Calculated properties

Sb4AlNAs4 (I-4) (-1% uniaxial strain along [110]) was studied in r²SCAN, where its lattice parameter c equals 7.295 angstrom, its calculated density equals 5.536 g/cm^3, its nearest-neighbor distance averaged over all atoms equals 2.347 angstrom, its shortest As–X distance (X in the first shell) equals 2.448 angstrom, its maximum distance from As to its first-shell neighbors equals 2.687 angstrom and its mean transverse strain ε_trans equals 0.274 %.

BaSrNCl (#160) was studied in r²SCAN (remark: doubtful: two programs disagree under PBEsol), where its lattice parameter c equals 22.12 angstrom.